With DFT-r2SCAN, we obtain for ordered Sn0.25Si0.25Ge0.5 (R3m) (external pressure of 1 GPa) a calculated band gap of 0.0 eV.
Calculations on In4P3Bi (P-43m) (on the lattice of In4As3Bi) with DFT-r2SCAN yield a mean distance to the nearest neighbour of 2.694 Å and a mean distance from the P site to its 4 nearest neighbours of 2.669 Å.
With r2SCAN+SOC, we obtain for InMo4GeC2 (P-6m2) a density of states within about 0.2 eV of the Fermi level of 0.512 states/eV per atom.
With DD-r2SCANH, we obtain for InScO3 (R3c) a calculated band gap of 5.4 eV.